r²SCAN with semicore states run on amorphous indium gallium zinc oxide with an atomic ratio of In:Ga:Zn = 1:4:1, O atom (bonded to 1 In and 2 Ga at 1.81 to 2.10 Å), defect-free, quenched sample 1 (remark: such values missed their lab check; a learned potential made the glass) finished: ¹⁷O quadrupolar coupling constant C_Q = 5.64 MHz
TASK run on near-interfacial V_O in an amorphous Al2O3/InGaZn4O7 bilayer, both layers amorphous, 1.3 Å into the amorphous Al2O3 from interface 2, at a site bonded to 2 Al + 1 In (remark: one site in one model; shallow levels aren't counted; includes a wider rearrangement of the stack; a lower structure may be missing) finished: thermodynamically stable charge state for all Fermi levels in the gap of amorphous InGaZn4O7 = 2 e
transition-state theory on optB88-vdW//r²SCAN+rVV10 run on Cu2O(100) with 5.6 bridging OH/nm² (model of native copper oxide), reaction Mo(C6H6)2 → Mo(C6H6)* + C6H6, 1.43 nm² cell, gas at 10 Pa (remark: r2SCAN+rVV10 missed its lab check on sticking probabilities; a higher saddle may lie on the way; a lower path may exist; an unconfirmed saddle; its electronic state is in doubt; with estimated vibrations) finished: Arrhenius activation energy for reaction from the adsorbed state (250 °C) = 1.54 eV, log10(k/s⁻¹) from the adsorbed state at 250 °C = -1.2
RPBE on rescaled r²SCAN geometries run on cubic cobalt monosilicide (P213), freestanding 0.44 nm (100) film, 8 atomic layers, both faces Co/Si-terminated and cut 1.32 Å above the next Co/Si layer, 300 K, current along the less conductive in-plane <100> axis (remark: not checked against measurements; functionals differ widely on its moments) finished: Sharvin conductance per width GSh/W at a Fermi-level offset of -0.2 eV = 1.92 G₀/nm, Sharvin conductance per width GSh/W at a Fermi-level offset of -0.1 eV = 2.42 G₀/nm, Sharvin conductance per width GSh/W at a Fermi-level offset of +0.1 eV = 2.72 G₀/nm, Sharvin conductance per width GSh/W at a Fermi-level offset of +0.2 eV = 2.07 G₀/nm
transition-state theory with Eckart tunneling on PW6B95-D3(BJ)//ωB97X-D3(BJ) run on gas-phase Si2H6 activation by NiCl2 through oxidative addition to yield Ni(SiH3)2Cl2 (remark: the same calculation in ωB97M-V missed its lab check on rates; spin-contaminated; part of the path wasn't followed, so the barrier may be higher; needs a change of spin, so may be far slower; may be far slower at low pressure; a path in another spin may be far faster) finished: base-10 logarithm of the bimolecular rate constant in cm³ molecule⁻¹ s⁻¹ for the singlet path at 100 °C in the high-pressure limit = -16.1, base-10 logarithm of the bimolecular rate constant in cm³ molecule⁻¹ s⁻¹ for the singlet path at 200 °C in the high-pressure limit = -15.7, base-10 logarithm of the bimolecular rate constant in cm³ molecule⁻¹ s⁻¹ for the singlet path at 300 °C in the high-pressure limit = -15.3, base-10 logarithm of the bimolecular rate constant in cm³ molecule⁻¹ s⁻¹ for the singlet path at 400 °C in the high-pressure limit = -15.1
RPBE + dilute-defect thermodynamics run on tetragonal tungsten disilicide (I4/mmm), interstitial Si (Si_i) (remark: not checked against measurements; may not be converged with the cell's size) finished: E_f,eff (low T, stoichiometric composition) = 5.73 eV
RPBE//r²SCAN+rVV10 run on fluorinated rutile SnO2(110), with 9.3 F per nm², reaction Sn(acac)* + F* + Sn(acac)2(g) → Sn(acac)2* + SnF(acac)(g) at a top Sn atom (originally bonded to 5 O and 1 F), 1.29 nm² cell (remark: not checked against measurements; a state may be metastable; sensitive to the slab's thickness) finished: reaction energy ΔE for taking up the ligand = 1.70 eV
RPBE run on orthorhombic TaPd2 (Immm) (remark: not checked against measurements) finished: ballistic-limit conductance per cross-sectional area, current crossing the (111) plane = 0.855 ×10¹⁵ S/m², mean ballistic G/A, averaged over all planes = 0.760 ×10¹⁵ S/m²
r²SCAN ΔSCF run on amorphous In-Ga-Zn oxide (In:Ga:Zn = 2:1:2), O atom (neighbours Ga at 1.85 Å (which has 4 O), Ga at 1.87 Å (4 O), Zn at 2.09 Å (3 O); 3.16 Å from the defect) at an O vacancy (charge 0; the missing O was bonded to 1 In, 1 Ga and 2 Zn; nearest metals Zn at 1.6 Å, Ga at 1.8 Å, Zn at 1.8 Å, In at 2.9 Å and Zn at 3.4 Å) (remark: not checked against measurements; a learned potential made the glass) finished: O 1s core-level shift (CLS) from the mean O binding energy in the pristine film = 0.11 eV
r²SCAN+rVV10 run on (OH + H)/Si(100)-(2×1) (one pair per dimer, all OH on one side of the row), C atom (in C9H24HfN3; bonded to 3 H and N; one of 3 alike) of the adsorbed product of the step O-H* + Hf(NEtMe)4 → O-Hf(NEtMe)3* + HNEtMe, coverage 0.85 per nm² (remark: the product may have lower forms) finished: minimum C–H bond length = 1.09 angstrom, largest bond length d(C–H) = 1.10 angstrom, C-N bond distance = 1.45 angstrom, vertical offset Δz from the highest non-H atom of the pre-adsorption surface = 4.3 angstrom
transition-state theory on optB88-vdW//r²SCAN+rVV10 run on dried amorphous SiO2, with strained, exposed Si and 1.4 free OH per nm², MoO2Cl2 adsorbed on a full inhibitor layer of aniline (bound by aniline → C6H6N* + H*; 1.4 per nm²), 1.45 nm² cell (remark: not checked against measurements; one patch of a glass that a learned potential made; the slab has a lower form; with estimated vibrations) finished: Arrhenius activation energy of molecular desorption at 400 °C = 0.71 eV, lg(k_des/s⁻¹), molecular desorption, T = 250 °C = 11.5, lg(k_des/s⁻¹), molecular desorption, T = 400 °C = 13.0
DFT-LDA run on layered hexagonal (held flat) GaN with Er on 4.17% of the cation sites, stress-free, one quasi-random Ga46Er2N48 cell (remark: the same calculation in HSE06 missed its lab check; 4f levels left out) finished: theoretical E_gap (counting any defect levels) = 1.62 eV